First-principles data

Calculations on orthorhombic ZrSiO4 (zirconium(IV) silicate) [Cmmm] with PW91 yield a hole mass (harmonic mean over directions) of 1.759 m_e.
Calculations on rhombohedral SnSi6C7 [R3m] (+1% (0001) biaxial strain) with DFT (PBEsol) yield a hole mass (harmonic mean over directions) of 0.617 m_e, an energy relative to the unstrained cell of 3.514 meV/atom and a mean in-plane stress, positive in tension of 5.063 GPa.
Calculations on trigonal In2AlP2As [P3m1] (+1.5% (0001) biaxial strain) with DFT (PBE) yield a hole mass (harmonic mean over directions) of 0.165 m_e, an energy relative to the unstrained cell of 4.683 meV/atom and a mean in-plane stress, positive in tension of 1.939 GPa.
With DFT (r2SCAN), we obtain for Zn2HfSnO6 [R3] (+1.6% biaxial strain in the (10-10) plane, other dimensions held) (remark: doubtful) a hole mass (harmonic mean over directions) of 1.988 m_e.
With r²SCAN+rVV10, we obtain for cubic Pb2TiSnO6 [Fm-3m] (remark: doubtful) a hole mass (harmonic mean over directions) of 0.844 m_e.
Calculations on trigonal InScN2 [P3m1] with DFT (PBEsol) yield a hole mass (harmonic mean over directions) of 0.926 m_e.
With DFT (PBEsol), we obtain for Cd3ZnTe2Se2 [Cmm2] (+1.5% uniaxial strain along [010]) a hole mass (harmonic mean over directions) of 0.148 m_e.
With GLLB-SC, we obtain for monoclinic Ge3Si3N8 [C2] (+1% [100] uniaxial strain) (remark: doubtful) a hole mass (harmonic mean over directions) of 1.661 m_e.
With DFT (PBEsol), we obtain for hexagonal Sc2InAlO6 [P-6m2] a hole mass (harmonic mean over directions) of 1.288 m_e.
Calculations on orthorhombic Ba4SrZr5O15 [Cmmm] ((001) biaxial strain, ε_∥ = +2.25%, ε_⊥ = 0) with DFT (PBE) yield a hole mass (harmonic mean over directions) of 1.350 m_e and a mean in-plane stress, positive in tension of 7.314 GPa.
With DFT (PBEsol), we obtain for SiO2 [P6222] (+3.6% shear strain between [0001] and [11-20]) (remark: doubtful) a hole mass (harmonic mean over directions) of 2.304 m_e.
Calculations on monoclinic Li4YTaO6 [C2] with DFT (r2SCAN) (remark: doubtful) yield a hole mass (harmonic mean over directions) of 1.820 m_e.
With DFT (PBEsol), we obtain for rhombohedral barium titanium oxide (-1.5% (0001) biaxial strain) (remark: doubtful: the result may have an error that comes from the set-up or the analysis) a hole mass (harmonic mean over directions) of 1.116 m_e.
Calculations on orthorhombic HfTi3O8 [Cmmm] (-1.5% (010) biaxial strain) with DFT (PBE) yield a hole mass (harmonic mean over directions) of 2.608 m_e, an energy relative to the unstrained cell of 9.526 meV/atom and a mean in-plane stress, positive in tension of -9.438 GPa.
Calculations on orthorhombic Al3B5N8 [Imm2] with PBE+D3(BJ) yield a hole mass (harmonic mean over directions) of 1.389 m_e.
Calculations on monoclinic Ta3VO10 [Pm] (+2% (001) biaxial strain) with GLLB-SC (remark: doubtful) yield a hole mass (harmonic mean over directions) of 3.445 m_e.